Computed values

## orthorhombic ordered Hf0.5Zr0.5NbO4 (Pmm2, no. 25), +0.5% biaxial strain in the (001) plane
PET-MAD-S 1.6 (machine-learned potential) results
volume: 10.9 Å³ per atom

## rhombohedral InZnScO4 (R3m, no. 160)
PET-MAD-S 1.6 (machine-learned potential) results
volume: 12.6 Å³ per atom